Crystal; System; Theory; Remark; Result
o-Hf0.5Zr0.5O2(100) on a-SiO2; "O atom (bonded to 1 H at 0.98 Å, 1 Si at 1.67 Å and 1 Hf at 2.35 Å; bonded to the added H; 0.5 Å into the amorphous SiO2 from the interface) at an O vacancy with added 2 H (charge +4; 0.7 Å into the amorphous SiO2 from the interface) in a stack"; HSE06 ΔSCF; "atoms' shifts narrowly missed their lab check; one small model of the interface; the alloy is an ordered stand-in; the passivant doesn't stay bonded at the defect; includes this model's interface dipole"; core-level O 1s binding-energy shift (relative to the mean line inside the orthorhombic Hf0.5Zr0.5O2 without the defect) 3.72 eV
Si(100)-2×1 surface saturated with H–Si–Si–OH dimers, all oriented the same way within a row; "O atom (in a molecule with no bond to the surface; bonded to C and Si; accepting 2 H bonds from O) of intact adsorbed SiMe3(OMe), coverage = 0.85/nm2"; PBEsol ΔSCF on r2SCAN+rVV10 geometries; "not checked against measurements; the surface is metastable, as it has a lower form"; core-level O 1s binding-energy shift (relative to O bonded to C and Si in gaseous SiMe3(OMe)) 0.11 eV
amorphous indium gallium zinc oxide with an atomic ratio of In:Ga:Zn = 1:4:1; "O atom (neighbours Ga at 1.82 Å (which has 4 O), Ga at 1.93 Å (5 O), In at 2.22 Å (2 O); 3.57 Å from the defect) at an O vacancy holding one H (charge -1; as H on metal; the missing O was bonded to 1 In and 2 Ga; nearest metals Ga at 1.8 Å, Ga at 2.0 Å, In at 2.5 Å, Zn at 3.3 Å and Ga at 3.4 Å)"; r2SCAN ΔSCF; "not checked against measurements; a learned potential made the glass; it may ionize in a larger cell; metals trap two of the electrons, and in HSE06 such forms are almost never as stable as charge +1; without the cell's charged background, about 0.2 eV higher per unit of positive charge"; core-level O 1s binding-energy shift (relative to its element's mean in the defect-free film) -0.84 eV
fluorinated m-HfO2(001) with 7.6 bridging F/nm²; "O atom (bonded to H and C; donating an H bond to O) of intact adsorbed HCOOH, coverage = 0.95/nm2"; HSE06 ΔSCF on r2SCAN+rVV10 geometries; "not checked against measurements; one of several forms of this termination; the surface is metastable, as it has a lower form"; core-level O 1s binding-energy shift (relative to O bonded to H and C in gaseous HCOOH) -1.40 eV
a-InZnO (In:Zn = 5:1); O atom (neighbours In at 2.12 Å (which has 6 O), In at 2.19 Å (5 O), In at 2.27 Å (6 O)), quenched structure 4, no defects; r2SCAN ΔSCF; "not checked against measurements; a learned potential made the glass"; core-level O 1s binding-energy shift (relative to its element's mean in the defect-free film) -0.78 eV
a-InZnO (In:Zn = 1:5); "O atom (neighbours Zn at 1.89 Å (which has 3 O), Zn at 1.94 Å (4 O), Zn at 1.98 Å (4 O), Zn at 2.00 Å (4 O); 3.04 Å from the defect) at an O vacancy (charge +2; the missing O was bonded to 1 In and 3 Zn; nearest metals Zn at 2.4 Å, Zn at 2.5 Å, Zn at 2.7 Å, Zn at 3.1 Å and In at 3.1 Å)"; r2SCAN ΔSCF; "not checked against measurements; a learned potential made the glass; includes a lasting rearrangement of the glass; without the cell's charged background, about 0.2 eV higher per unit of positive charge"; core-level O 1s binding-energy shift (relative to its element's mean in the defect-free film) 0.48 eV
a-HfO2 on a-InGa3Zn2O8; "O atom (bonded to 1 Al at 1.94 Å, 1 Ga at 2.10 Å and 2 Hf at 2.27 to 2.28 Å; bonded to the added Al; 0.9 Å into the amorphous InGa3Zn2O8 from the interface) at Al on Ga's site with added H (charge +1; 1.4 Å into the amorphous InGa3Zn2O8 from the interface) in a stack"; HSE06 ΔSCF; "atoms' shifts narrowly missed their lab check; one small model of the interface"; core-level O 1s binding-energy shift (relative to the same atom without the defect) 0.26 eV
HfO2/SiO2/Si0.75Ge0.25(001) (channel strained to Si); "O atom (bonded to 2 Si at 1.61 to 1.65 Å with an angle of 138°; 4.7 Å from the defect's centre; 1.0 Å into the amorphous SiO2 from the Si0.75Ge0.25/SiO2 interface at the channel's upper face) at an O vacancy with added 2 F (charge 0; 0.2 Å into the Si0.75Ge0.25 from the Si0.75Ge0.25/SiO2 interface at the channel's upper face) in a stack"; r2SCAN ΔSCF on HSE06 geometries; "atoms' shifts narrowly missed their lab check; one small model of the interface; the alloy is an ordered stand-in"; core-level O 1s binding-energy shift (relative to the same atom without the defect) -0.24 eV
a-GaZnO (Ga:Zn = 1:2); "O atom (neighbours Ga at 1.86 Å (which has 4 O), Ga at 1.91 Å (3 O), Zn at 1.99 Å (4 O); 2.02 Å from the defect) at an O vacancy (charge 0; the missing O was bonded to 1 Ga and 3 Zn; nearest metals Ga at 1.4 Å, Zn at 2.0 Å, Zn at 2.4 Å, Zn at 2.5 Å and Ga at 3.4 Å)"; LAK ΔSCF on r2SCAN geometries; "not checked against measurements; a learned potential made the glass; includes a lasting rearrangement of the glass"; core-level O 1s binding-energy shift (relative to its element's mean in the defect-free film) -0.36 eV
fluorine-terminated anatase TiO2(101) with 5.2 terminal and 5.2 bridging F atoms per square nanometre; "O atom (bonded to H and C; donating an H bond to F) of intact adsorbed acetic acid, coverage = 0.86/nm2"; r2SCAN ΔSCF on r2SCAN+rVV10 geometries; not checked against measurements; "core-level O 1s binding-energy shift (relative to O bonded to H and C in gaseous AcOH) 0.48 eV; initial-state part of the O 1s shift (relative to O bonded to H and C in gaseous AcOH) 2.03 eV; final-state (screening) part of the O 1s shift (relative to O bonded to H and C in gaseous AcOH) -1.55 eV"
a-GaZnO (Ga:Zn = 1:1); "O atom (neighbours Ga at 1.83 Å (which has 4 O), Ga at 1.85 Å (3 O), Zn at 1.99 Å (4 O); 3.44 Å from the defect) at an O vacancy holding one H (charge -1; as H on metal; the missing O was bonded to 2 Ga and 1 Zn; nearest metals Ga at 1.4 Å, Ga at 2.0 Å, Zn at 2.0 Å, Ga at 3.3 Å and Ga at 3.5 Å)"; HSE06 ΔSCF on r2SCAN geometries; "not checked against measurements; a learned potential made the glass; metals trap two of the electrons; includes a lasting rearrangement of the glass; without the cell's charged background, about 0.2 eV higher per unit of positive charge"; core-level O 1s binding-energy shift (relative to its element's mean in the defect-free film) -0.18 eV
amorphous Ga-Zn oxide (Ga:Zn = 2:1); "O atom (of a hydroxyl; neighbours Ga at 1.89 Å (which has 4 O), Zn at 2.03 Å (4 O), Zn at 2.35 Å (3 O); H at 1.002 Å; 1.0 Å from the defect) at interstitial H (charge -1; as a hydroxyl; nearest metals Ga at 2.5 Å, Zn at 2.5 Å, Zn at 2.5 Å, Zn at 2.6 Å and Ga at 2.7 Å)"; HSE06 ΔSCF on r2SCAN geometries; "a learned potential made the glass; metals trap two of the electrons; includes a lasting rearrangement of the glass; without the cell's charged background, about 0.2 eV higher per unit of positive charge"; core-level O 1s binding-energy shift (relative to its element's mean in the defect-free film) 1.35 eV
amorphous indium gallium zinc oxide with an atomic ratio of In:Ga:Zn = 1:3:6; "O atom (neighbours Zn at 1.95 Å (which has 4 O), Zn at 1.97 Å (4 O), In at 2.14 Å (5 O), In at 2.28 Å (4 O); 3.15 Å from the defect) at an O vacancy (charge 0; the missing O was bonded to 3 In and 1 Zn; nearest metals In at 2.0 Å, Zn at 2.4 Å, In at 2.5 Å, In at 2.5 Å and In at 3.0 Å)"; r2SCAN ΔSCF; "not checked against measurements; a learned potential made the glass; it may ionize in a larger cell"; core-level O 1s binding-energy shift (relative to its element's mean in the defect-free film) -0.54 eV
m-HfO2(001) on a-SiO2; "O atom (bonded to 2 Si at 1.61 Å with an angle of 158°; 2.6 Å from the defect's centre; 2.7 Å into the amorphous SiO2 from the interface) at interstitial H (charge -1; 3.1 Å into the amorphous SiO2 from the interface) in a stack"; PBEsol ΔSCF on HSE06 geometries; "atoms' shifts narrowly missed their lab check; one small model of the interface; includes this model's interface dipole"; "core-level O 1s binding-energy shift (relative to the mean line inside the monoclinic HfO2 without the defect) 1.37 eV; initial-state part of the O 1s shift (relative to the mean line inside the monoclinic HfO2 without the defect) -0.15 eV; final-state (screening) part of the O 1s shift (relative to the mean line inside the monoclinic HfO2 without the defect) 1.52 eV"
surface-hydroxylated (0001) α-Al2O3 (areal density of bridging OH = 15.3 nm⁻²); "O atom (in Cl2OV; bonded to V; accepting an H bond from O) of the adsorbed product of the step O-H* + VOCl3 → O-VOCl2* + HCl, coverage = 0.73/nm2"; HSE06 ΔSCF on r2SCAN+rVV10 geometries; "not checked against measurements; the product may have lower forms; less sure, as electrons probably drifted into a level that the hole pulls down"; core-level O 1s binding-energy shift (relative to O bonded to V in gaseous VOCl3) -3.46 eV
TaN(001)/a-Al2O3/TaN(001) stack with 4.8 extra O atoms per nm²; "O atom (bonded to 3 Al at 1.79 to 1.97 Å; 2.6 Å from the defect's centre; 3.8 Å into the amorphous Al2O3 from the electrode's outer plane) at F on O's site (2.1 Å into the amorphous Al2O3 from the electrode's outer plane) in a stack"; LAK ΔSCF on r2SCAN geometries; "atoms' shifts narrowly missed their lab check; one small model of the interface; the stack has a lower, rebuilt form"; core-level O 1s binding-energy shift (relative to the same atom without the defect) 0.33 eV